Simulation summary

With WC, we obtain for Sc3TiZn4 in P4/mmm a theoretical band gap of 0.00 eV.